* orthorhombic Ti3MoW2Ge2Si (Amm2, #38): r²SCAN mean nearest-neighbour (NN) distance of tungsten for a coordination number of 4 2.541 Å